DFT (r2SCAN) predicts that tetragonal Cr7Ge (P4/nmm) has a density ρ of 6.94 g/cm^3, an energy above the lowest-energy combination of other phases of 17 meV/atom, a cohesive energy per atom of 3.52 eV/atom and a total DOS at the Fermi energy of 0.33 per eV per atom.
hybrid DFT (HSE06) predicts that hexagonal K3TlAt4 (P63/mmc) has a computed bandgap energy of 3.61 eV.